At the r2SCAN+rVV10 and r2SCAN level, gamma-indium(III) selenide shows a hole effective mass including the polaron correction of 2.1 m_e.
When Cu2ZnSiS4 (Pmn21) is measured, the smallest direct gap is 3.39 eV (wurtz-stannite, single crystal, E perpendicular to c, extrapolated to 0 K, piezoreflectance). According to G₀W₀@PBE, Cu2ZnSiS4 in Pmn21 (on the r2SCAN structure) has a calculated Eg (direct) of 2.69 eV.